First-principles data

SF4 adsorbate on a fluorinated m-HfO2(-111) slab, 18.3 F atoms/nm², coverage 0.76 per nm², reacted: split into SF3 (unbound) and F (on Hf), 1 S-F bond opened by rev-vdW-DF2//r2SCAN+rVV10 (remark: not checked against measurements; the surface is metastable, as it has a lower form; other products may be lower) -> E_ads for reactive adsorption from the gas phase (negative if exothermic) -0.75 eV
F2/α-cristobalite SiO2(101), single-silanol density 4.9 nm⁻², coverage 0.61 per nm², reacted: split into F (on Si) and OHF (with OH from the surface, unbound), 1 F-F bond opened by rev-vdW-DF2//r2SCAN+rVV10 (remark: the same calculation in r2SCAN+rVV10 missed its lab check; other products may be lower) -> E_ads for reactive adsorption from the gas phase (negative if exothermic) -2.09 eV
MeCHO adsorbed on amorphous Al2O3 with 7.2 OH per nm², coverage 0.90 per nm², reacted: 1 of its C on 1 O, its O on 2 Al, H2O came loose from the slab, and in the surface 2 Al-O and 1 O-H bonds opened and 1 O-H bond formed by r2SCAN+rVV10 (remark: not checked against measurements; one small patch, and a learned potential made the glass; the surface is metastable, as it has a lower form; other products may be lower) -> E_ads for reactive adsorption from the gas phase (negative if exothermic) -1.14 eV
Zr(NMe2)4 adsorbed on Si0.5Ge0.5(100), with OH on each dimer's Si and H on its Ge, on alternate sides of the row, coverage 0.82 per nm², reacted: ZrC8H25N4 (with H from the surface, on O) by HSE06-D3//r2SCAN+rVV10 (remark: not checked against measurements; one random arrangement of the alloy; other products may be lower) -> E_ads for reactive adsorption from the gas phase (negative if exothermic) -2.48 eV
HI/cubic TaN(100) adsorption system (bare surface, distorted), coverage 0.65 per nm², reacted: split into I (on Ta) and H (on Ta), 1 I-H bond opened by rev-vdW-DF2 (remark: the same calculation in r2SCAN+rVV10 missed its lab check; the thin slab distorts; the surface is metastable, as it has a lower form; other products may be lower) -> E_ads for reactive adsorption from the gas phase (negative if exothermic) -2.67 eV
Ni(CO)4 adsorbed on bare NiAl(110), coverage 1.08 per nm², reacted: split into NiC3O3 (on Al and Ni) and CO (on Ni), 1 Ni-C bond opened by vdW-DF2 (remark: the same calculation in r2SCAN+rVV10 missed its lab check; other products may be lower) -> E_ads for reactive adsorption from the gas phase (negative if exothermic) -0.82 eV
Si2Cl6 adsorbed on the hydroxylated (110) surface of rutile SnO2 carrying 4.7 terminal and 4.7 bridging OH per nm², coverage 0.78 per nm², reacted: split into SiOCl3 (with O from the surface, unbound), SiCl2 (on O) and Cl (on Sn), 1 Si-Si and 1 Si-Cl bonds opened by RPBE-D3//r2SCAN+rVV10 (remark: not checked against measurements; electrons probably enter the slab's conduction band, so it's sensitive to the cell and method; depends on the slab's thickness; other products may be lower) -> E_ads for reactive adsorption from the gas phase (negative if exothermic) -3.27 eV
GaEt3 adsorbed on fluorinated wurtzite ZnO(10-10), with 11.9 F per nm², coverage 0.75 per nm², reacted: split into GaC4H10 (on F and O) and C2H5 (on Zn), 1 Ga-C bond opened by HSE06-D3//r2SCAN+rVV10 (remark: not checked against measurements; the surface is metastable, as it has a lower form; other products may be lower) -> E_ads for reactive adsorption from the gas phase (negative if exothermic) -1.70 eV
GaMe3 adsorbed on Ge(100)-(2×1), with one OH and one H on each dimer, and every OH on the same side of the row, coverage 0.78 per nm², reacted: split into GaC2H7O (with OH from the surface, on O) and CH3 (on Ge), 1 Ga-C bond opened by rev-vdW-DF2//r2SCAN+rVV10 (remark: not checked against measurements; other products may be lower) -> E_ads for reactive adsorption from the gas phase (negative if exothermic) -1.44 eV
Si2Cl6 on bare TiN(111) (Ti termination), coverage 1.08 per nm², reacted: split into Si2 (on Ti) and 6 × Cl (on Ti), 6 Si-Cl bonds opened by rev-vdW-DF2 (remark: the same calculation in r2SCAN+rVV10 missed its lab check; other products may be lower) -> E_ads for reactive adsorption from the gas phase (negative if exothermic) -13.27 eV
AlMe3 adsorbed on bare β-Si3N4(0001), coverage 0.67 per nm², reacted: split into Al (on N) and 3 × CH3 (on Si), 3 Al-C bonds opened by HSE06-D3//r2SCAN+rVV10 (remark: not checked against measurements; counts from the monomer, though the vapour can be largely dimers; the surface is metastable, as it has a lower form; other products may be lower) -> E_ads for reactive adsorption from the gas phase (negative if exothermic) -8.54 eV
Si(100)-(2×1) with one H on each dimer atom and adsorbed NF3, coverage 0.85 per nm², reacted: split into NF (on Si) and 2 × F (on Si), 2 F-N bonds opened by ωB97M-V//r2SCAN+rVV10 (remark: not checked against measurements; other products may be lower) -> E_ads for reactive adsorption from the gas phase (negative if exothermic) -7.43 eV
SiHMe3 adsorbed on bare CoSi2(111), ending in a Si-Co-Si trilayer, coverage 0.91 per nm², reacted: split into SiC3H9 (on Co) and H (on Co and Si), 1 Si-H bond opened by rev-vdW-DF2 (remark: not checked against measurements; other products may be lower) -> E_ads for reactive adsorption from the gas phase (negative if exothermic) -1.33 eV
COS on Ru(0001) bearing a (2×2) quarter layer of O at hcp sites, coverage 0.99 per nm², reacted: split into CO (on Ru) and S (on Ru), 1 S-C bond opened by rev-vdW-DF2 (remark: not checked against measurements; other products may be lower) -> E_ads for reactive adsorption from the gas phase (negative if exothermic) -3.53 eV
hexafluorobutadiene adsorbed on bare AlN(10-10), coverage 1.08 per nm², reacted: split into 3 × F (on Al) and C4F3 (on Al and N), 3 C-F bonds opened by rev-vdW-DF2//r2SCAN+rVV10 (remark: not checked against measurements; other products may be lower) -> E_ads for reactive adsorption from the gas phase (negative if exothermic) -9.08 eV
GeH4 on unpassivated, bare Rh(111), coverage 1.01 per nm², reacted: split into GeH (on Rh) and 3 × H (on Rh), 3 Ge-H bonds opened by r2SCAN+rVV10 (remark: this method missed its lab check) -> E_ads for reactive adsorption from the gas phase (negative if exothermic) -3.99 eV